Simulation summary

crystal; space group; case; functional; remark; result
pyrochlore Sn₂Sm₂O₇; -; neutral v_O defect, oxygen-rich environment; HSE; -; E_form 4.29 eV
rhombohedral V₂TaC₂; R3̄m, rhombohedral; -; GGA-PBEsol; -; "density 9.36 g/cm^3; energy relative to the most stable decomposition products 64 meV per atom; Fermi-level density of states 0.51 per eV per atom"
trigonal AlWSi; P3₂12, trigonal; -; LDA; -; net magnetization 0.00 μ_B/atom
Na2PtSb2; Cmmm; -; r2SCAN+rVV10; -; "density 6.10 g/cm^3; atomisation energy per atom 3.16 eV per atom; Fermi-level density of states 0.286 per eV per atom"
orthorhombic Ga₉Pd₂Mg₃; Immm, orthorhombic; (123) facet; r2SCAN+rVV10; -; vacuum work function 4.29 eV
monoclinic ThCu₂K₂Te₄; C2/m, monoclinic; -; DD-r2SCANH with spin-orbit coupling; -; difference between the lowest direct and fundamental band gaps (E_dir − Eg) in DD-r2SCANH 0.00 eV
tetragonal HgPd₁₂Th₃; P4/mmm, tetragonal; -; r²SCAN; -; "density 12.62 g/cm^3; energy relative to the most stable decomposition products -4 meV per atom; atomisation energy per atom 5.02 eV per atom; Fermi-level density of states 0.16 per eV per atom"
hexagonal Ga₄MgLa; P6/mmm, hexagonal; -; r2SCAN+rVV10; -; "density 6.07 g/cm^3; energy relative to the most stable decomposition products 15 meV per atom; atomisation energy per atom 3.53 eV per atom; Fermi-level density of states 0.29 per eV per atom"
tetragonal Mo₂B; I4/mcm, tetragonal; (312) facet; r²SCAN; -; vacuum work function 4.35 eV
tetragonal Ga₃CuAs₂Te₂; P4̄m2, tetragonal; -; HSE; -; formation enthalpy -0.42 eV per atom
tetragonal NiLaBN; P4/nmm, tetragonal; (114) facet, treated as non-magnetic; r²SCAN; -; vacuum work function 2.29 eV
CaNi4Ga2; P42/mnm; (310) surface; r²SCAN; on (310), next to Ca and Ni; "kinetic barrier to dissociation of surface-bound N₂ with the r2SCAN meta-GGA 1.74 eV; kinetic barrier to dissociative adsorption of N₂ gas with the r2SCAN meta-GGA 0.47 eV; ETS for N₂ dissociation in r2SCAN 0.474 eV"
rhombohedral MoY₆O₁₂; R3̄, rhombohedral; treated as non-magnetic; r²SCAN; -; calculated E_gap 2.63 eV
tetragonal VGaO₄; I4̄, tetragonal; -; r²SCAN; -; "depth of the electron polaron state below the conduction band minimum 1.55 eV; self-trapping energy of the electron polaron 0.63 eV; V-centered electron polaron level depth 1.55 eV"
CsCl-type TlI; Pm3̄m, cubic; -; an optimally tuned hybrid (PBE-based, with a spin-orbit correction); -; min. direct gap minus Eg (optimally tuned hybrid DFT) 0.96 eV
DyGaO3; Pnma; -; r²SCAN; -; "density 8.48 g/cm^3; energy relative to the most stable decomposition products 25 meV per atom"